compound & system & theory & remark & quadrupole coupling C_Q of ¹¹⁵In [MHz] \\
\hline
am-InGaZnO$_4$ & In atom (bonded to 6 O; 3.15 Å from the defect) at interstitial H (charge +1; as a hydroxyl; nearest metals Ga at 2.5 Å, In at 2.7 Å, In at 2.8 Å, Ga at 3.1 Å and In at 3.1 Å) & LAK on r2SCAN geometries & such values missed their lab check, which had only other elements; a learned potential made the glass & 141 \\